Computed values

compound & space group & case & method & result \\
\hline
ZnPd$_3$Sr$_2$Si$_4$ & P-4m2 & As replacing Si (site 2 of 3), 12.5% As-doped & DFT (PBEsol) & density of states within about 0.4 eV of the Fermi level 0.428 states/eV per atom \\
ZnSnSSe & P3m1 & two-dimensional structure, 3L & GLLB-SC & calculated band gap 1.8 eV \\